First-principles data

LDA run on Sn-doped polar orthorhombic HfO2 (Pca2₁) with Sn on 25% of cation sites, zero stress, single Hf24Sn8O64 SQS, single domain, axis 1 ∥ long axis, axis 3 ∥ P (fluorite reference) (remark: not checked against measurements) finished: elastic constant C44 = 93 GPa, elastic constant C55 = 79 GPa, elastic constant C66 = 129 GPa
r2SCAN run on polar orthorhombic (Pca21) HfO2 with Te on 6.25% of the cation sites, stress-free, one quasi-random Hf30Te2O64 cell, single domain, axis 1 the long one and 3 along the polarization as counted from fluorite (remark: not checked against measurements) finished: elastic constant C44 = 95 GPa, elastic constant C55 = 91 GPa, elastic constant C66 = 127 GPa
r2SCAN+rVV10 run on polar orthorhombic (space group No. 29, Pca2_1) ZrO2 containing Ta on 12.5% of cation sites and compensating cation-site vacancies on 3.12% of cation sites, zero stress, single Zr27Ta4O64 SQS, single domain, axis 1 ∥ long axis, axis 3 ∥ P (fluorite reference) (remark: not checked against measurements) finished: elastic constant C44 = 79 GPa, elastic constant C55 = 84 GPa, elastic constant C66 = 119 GPa
PBEsol run on polar orthorhombic (Pca21) ZrO2, (111) film at 0% biaxial strain, single domain, axis 1 the long one and 3 along the polarization as counted from fluorite (remark: not checked against measurements) finished: elastic constant C44 = 82 GPa, elastic constant C55 = 85 GPa, elastic constant C66 = 121 GPa
PBEsol run on polar orthorhombic (Pca21) Hf0.5Zr0.5O2 with Mg on 3.12% of the cation sites and W on 3.12% of the cation sites, stress-free, one quasi-random Hf15Zr15MgWO64 cell, single domain, axis 1 the long one and 3 along the polarization as counted from fluorite (remark: not checked against measurements) finished: elastic constant C44 = 83 GPa, elastic constant C55 = 83 GPa, elastic constant C66 = 120 GPa
LDA run on Y,Ti-codoped polar orthorhombic (Pca2_1) HfO2 with Y on 6.25% and Ti on 3.12% of the cation sites and compensating vacancies on 1.56% of the O sites, zero stress, single Hf29Y2TiO63 SQS, single domain, axis 1 ∥ long axis, axis 3 ∥ P (fluorite reference) (remark: not checked against measurements) finished: elastic constant C44 = 86 GPa, elastic constant C55 = 88 GPa, elastic constant C66 = 126 GPa
r2SCAN run on Sr-substituted polar orthorhombic ZrO2 with Sr on 3.12% of cation sites and 1.56% of the O sites vacant to compensate it, zero stress, single Zr31SrO63 SQS, single domain, axis 1 ∥ long axis, axis 3 ∥ P (fluorite reference) (remark: not checked against measurements) finished: elastic constant C44 = 82 GPa, elastic constant C55 = 76 GPa, elastic constant C66 = 108 GPa
PBEsol run on Sc-substituted polar orthorhombic HfO2 with Sc on 6.25% of cation sites and 1.56% of the O sites vacant to compensate it, zero stress, single Hf30Sc2O63 SQS, single domain, axis 1 ∥ long axis, axis 3 ∥ P (fluorite reference) (remark: not checked against measurements) finished: elastic constant C44 = 85 GPa, elastic constant C55 = 85 GPa, elastic constant C66 = 121 GPa
r2SCAN run on polar orthorhombic (Pca21) Hf0.5Zr0.5O2 with La on 6.25% of the cation sites and compensating vacancies on 1.56% of the O sites, (001) film at 0% biaxial strain, one quasi-random Hf15Zr15La2O63 cell, single domain, axis 1 the long one and 3 along the polarization as counted from fluorite (remark: not checked against measurements) finished: elastic constant C44 = 85 GPa, elastic constant C55 = 75 GPa, elastic constant C66 = 109 GPa
r2SCAN+rVV10 run on Ti-doped polar orthorhombic HfO2 (Pca2₁) with Ti on 6.25% of cation sites, single-domain (111) epitaxial film at +3% in-plane biaxial strain, single Hf30Ti2O64 SQS, 1 ∥ long axis, 3 ∥ polarization defined relative to the fluorite phase (remark: not checked against measurements; linear only in small strains) finished: elastic constant C44 = 80 GPa, elastic constant C55 = -43 GPa, elastic constant C66 = 89 GPa
r2SCAN+rVV10 run on Mg,Nb-codoped polar orthorhombic ZrO2 (Pca2₁) with 3.12% Mg and 6.25% Nb on the cation sites, zero stress, single Zr29Nb2MgO64 SQS, single domain, axis 1 ∥ long axis, axis 3 ∥ P (fluorite reference) (remark: not checked against measurements) finished: elastic constant C44 = 85 GPa, elastic constant C55 = 85 GPa, elastic constant C66 = 121 GPa
LDA run on Y- and F-doped o-ZrO2 (Pca2₁), Y on 3.12% of cation sites and F on 1.56% of anion sites, zero stress, single Zr31YO63F SQS, single domain, axis 1 ∥ long axis, axis 3 ∥ P (fluorite reference) (remark: not checked against measurements) finished: elastic constant C44 = 86 GPa, elastic constant C55 = 91 GPa, elastic constant C66 = 127 GPa